Calculations on the 193Ir Mössbauer spectrum of Rb2IrH7 (C2/c) with DFT-r2SCAN yield an Ir Mössbauer isomer shift with respect to iridium metal of 0.88 mm/s.

Calculations on Gd2Ir2Be (Immm) with DFT-r2SCAN yield an average partial charge on gadolinium by Bader partitioning of 1.47 e, an average partial charge on iridium by Bader partitioning of -2.21 e and an average partial charge on beryllium by Bader partitioning of 1.47 e.

Calculations on Pt2InSn (Pmmn) with DFT-r2SCAN yield an ε2^inter(3 eV) of 9.9 and an ε2^inter(5 eV) of 8.5.

Calculations on HfCoAl3 (Pnma) with DFT-r2SCAN yield a N_5d(EF) of Hf in states/(eV·Hf atom) of 1.06, a N_3d(EF) of Co in states/(eV·Co atom) of 0.84 and a N_3p(EF) of Al in states/(eV·Al atom) of 0.22.

With DFT-r2SCAN, we obtain for Sr2Pd2Zn3 (C2/m) an elastic shear modulus of 24.4 GPa, a modulus of elasticity in tension of 64.1 GPa, a lateral contraction ratio ν of 0.32, a crystal density of 6.36 g cm⁻³, a hydrostatic bulk modulus of 56.6 GPa and an elastic anisotropy (universal index) of 1.3.

Calculations on Ba2MnPt3Sn4 (P-4m2) with DFT-r2SCAN yield a magnitude of the spin contribution to the manganese magnetic moment in the presence of SOC of 4.07 Bohr magnetons and a total spin moment (SOC included) of 3.83 μB per formula unit.

Calculations on V2WRh5 (Pbam) with DFT-r2SCAN yield a N_3d(EF) of V in states/(eV·V atom) of 0.76, a N_5d(EF) of W in states/(eV·W atom) of 0.85 and a N_4d(EF) of Rh in states/(eV·Rh atom) of 0.46.

Calculations on K2CeU2Se6 (C2/m) with r²SCAN+rVV10 yield a magnitude of the spin contribution to the cerium magnetic moment in the presence of SOC of 1.03 Bohr magnetons, a magnitude of the spin contribution to the uranium magnetic moment in the presence of SOC of 2.21 Bohr magnetons and a total spin moment (SOC included) of 5.76 μB per formula unit.

Calculations on Cs2YUSe4 (P2/m) with DFT-HSE06 yield a calculated minimum direct energy gap of 0.81 eV.

With DFT-r2SCAN, we obtain for Y2ZnAs (Amm2) a C11 of 142 GPa, a C12 of 63.7 GPa, a C13 of 30.6 GPa, a C22 of 122 GPa, a C23 of 47.7 GPa and a C33 of 159 GPa.

With r²SCAN+U+rVV10, we obtain for MnFeCl4 (C2/m) an elastic shear modulus of 7.5 GPa, a modulus of elasticity in tension of 20.4 GPa, a lateral contraction ratio ν of 0.36, a crystal density of 3.15 g cm⁻³, a hydrostatic bulk modulus of 21.6 GPa and an elastic anisotropy (universal index) of 15.

Calculations on KNa2PO3S (Cm) with DFT-r2SCAN yield an absolute value of eQV_zz/h at the sulfur nucleus of 25.3 MHz and a highest NQR transition frequency for S of 12.7 MHz.

Calculations on CaNb3O8 (Cm) with DFT-r2SCAN yield a density of states at the Fermi level of 0.086 per eV per atom.

With r²SCAN+rVV10, we obtain for C5H13ClN2O2S (P21/m) an average Bader volume per C atom of 8.3 Å^3, an average Bader volume per H atom of 5.3 Å^3, an average Bader volume per O atom of 18.3 Å^3, an average Bader volume per N atom of 11.0 Å^3, an average Bader volume per S atom of 5.6 Å^3 and an average Bader volume per Cl atom of 33.9 Å^3.

With r²SCAN+rVV10, we obtain for K2TcI4Br2 (C2/m) a b-axis hole effective mass of 0.62 m0, a hole effective mass at 2° from the c* axis of 0.67 m0 and a hole band mass in a direction inclined at 2° to [100] of 7.3 m0.

Calculations on Ra3SrTe4 (Cmmm) with r²SCAN+rVV10 yield a density of states effective mass for electrons of 0.70 m0, a conduction-band effective DOS at 300 K of 1.5e+19 cm^-3, an energy offset of the second conduction band from the first of 0.03 eV, an effective mass (holes) of 0.73 m0, a valence-band density-of-states effective mass of 1.8 m0 and a hole effective density of states (Nv) at 300 K of 5.9e+19 cm^-3.